{"formula": "thermal ALD cycle WOCl4/purge/HI/purge/H2/purge for W growth on W(110)", "case": "doses: 10 Pa for 2 s then 100 Pa for 10 s then 100 Pa for 10 s, with 5 s purges", "xc": "a mean-field microkinetic model on RPBE//rev-vdW-DF2 (worse than guessing on published processes)", "remark": "this model missed its lab check; no growth of W; that may be false, as this functional puts deposition too far uphill", "net growth per cycle (GPC) of W at 100 °C [atoms/nm²]": 0.00, "net growth per cycle (GPC) of W at 200 °C [atoms/nm²]": 0.00, "net growth per cycle (GPC) of W at 300 °C [atoms/nm²]": 0.077, "net growth per cycle (GPC) of W at 400 °C [atoms/nm²]": 0.12}